Calculated properties

orthorhombic Zn₂Hg₃Te₅ (No. 44), (100) slab, 8.9 Å thick layer | r²SCAN+D4 | calculated minimum direct energy gap 1.285 eV